Computed values

With PBE+D3(BJ), we obtain for monoclinic S5Se3W4 in No. 6 (ordered Pm structure with 40% unlike-atom pairs) a relative energy taking the Pm atomic ordering with 45% unlike-species pairs as zero of 1.318 meV per atom.